DFT results

With DFT-PBEsol, we obtain for Rh₅Co [#164] ((0001)-plane biaxial strain: +1%) an atomic volume of 13.3 Å³/atom.